DFT results

When tetragonal CrRh₂Sn (I4/mmm, tetragonal) ([110] axis strained uniaxially by +2%) is calculated with SevenNet-l3i5 (machine-learned potential), the volume per atom is 15 Å³/atom.
We ran r²SCAN+SOC on orthorhombic AlMo₅ (Cmmm, orthorhombic) and found that its volume per atom is 15 Å³/atom.